OH-terminated α-cristobalite SiO₂(101) with 4.9 single Si-OH groups per nm², band of the Hf-N stretch of NH bonded to Hf and N (mixed with the motion of the slab's own bonds; one mode per cell) at the reacting site after the step O-HfCl3* + Me2NNH2 → O-HfCl2(NHNMe2)* + HCl (earlier: HfCl4 binds at O-H and loses Cl as HCl), cell area 1.6 nm² by r²SCAN+rVV10 (remark: the product may have lower forms) → average interatomic distance in the bonds that stretch 1.995 Å, Cartesian IFC between the bonded atoms in the bond direction 22.0 eV/Å²